DFT results

crystal  symmetry  theory  remark  result
InAl6Sb3As4  C2/m  AM05  doubtful: it includes the strain energy of another functional's geometry  formation energy per atom -0.07 eV per atom
AlB2-type ZrB2  -  HISS  -  density of states within about 0.4 eV of the Fermi energy 0.089 states/eV per atom